DFT results

orthorhombic Al2Ga2PSb2As (#25) was studied in HSE06, where its conduction-band effective mass equals 0.15 m_e.
Within r²SCAN+D3(BJ)-ATM, the trigonal Sr3SSe2(11-20) surface (#164) (thickness t = 8.7 Å) is found to have an IP of 4.35 eV.
Within HSE06, the monoclinic Cd2OS(010) surface (#8) (thickness t = 3.9 Å) is found to have a calculated minimum vertical band gap of 2.994 eV.
Within PBEsol, the monoclinic SnPb4Se2Te3(010) surface (#12) (thickness t = 6.7 Å) is found to have an E_vac − EF of 4.21 eV.
Within HSE06, the (10-10) surface of TiNbMo4Ru2 (R-3m) (3.8 Å film) is found to have a calculated band gap of 0.00 eV.
A slab cut parallel to the (010) plane of Pt2TaSi3 (thickness ≈ 9 Å, indices referred to the ordered cell) was studied in HSE06, where its density of states within about 0.2 eV of the Fermi energy equals 0.293 states/eV per atom.
Within LDA, yttrium incorporated on the strontium sublattice in tetragonal PtSr2NSb (#123) (1 in every 12 substituted) (remark: doubtful: it includes the strain energy of another functional's geometry) is found to have a substitution energy of -0.12 eV.
Within optB88-vdW, a slab cut parallel to the (110) plane of ZnYMgCa (with a thickness of about 10 Å) (remark: doubtful) is found to have a density of states within about 0.2 eV of the Fermi energy of 0.819 states/eV per atom.
the trigonal ZnCuTe2(11-20) surface (#156) (thickness t = 6.2 Å) was studied in HSEsol, where its density of states within about 0.2 eV of the Fermi energy equals 0.408 states/eV per atom.
Within rVV10, monoclinic Nb2PtS4Se2 (#12) is found to have a density of states within about 0.2 eV of the Fermi energy of 0.189 states/eV per atom.
Ruthenium incorporated on the copper sublattice (next to 4 Al and 4 Cu) in beta1-AlCu3 (1 in every 24 substituted) was studied in HSE06, where its density of states within about 0.4 eV of the Fermi energy equals 0.190 states/eV per atom.
Within LDA, phosphorus incorporated on the sulfur sublattice (site 2 of 2) in trigonal Zr3S2Se4 (#156) (x_P = 12.5%) (remark: doubtful) is found to have a net spin magnetic moment per cell of 0.281 μ_B and a maximum spin magnetic moment on a single atom of 0.055 μ_B.
Within PBEsol, Ti5Zn2Al (I4/mmm) is found to have a lowest zone-center optical phonon frequency (negative if imaginary) of 149.4 cm-1.
the monoclinic TiZrGeSi3(100) surface (#5) (thickness t = 6.5 Å) was studied in WC, where its E_vac − EF equals 3.95 eV.
Gold incorporated on the palladium sublattice in cubic InCuPdHf (#216) (1 in every 8 substituted) was studied in r²SCAN, where its density of states within about 0.4 eV of the Fermi energy equals 0.339 states/eV per atom.
Within PBEsol, a slab cut parallel to the (100) plane of Ni2Pt4Co3 (slab thickness of about 8 Å, indexed in the ordered cell, Pt atoms nearest the surface replaced with Al) is found to have a density of states within about 0.2 eV of the Fermi energy of 1.156 states/eV per atom, a spin polarization near the Fermi level of -54.32 % and a maximum spin magnetic moment on a single atom of 1.923 μ_B.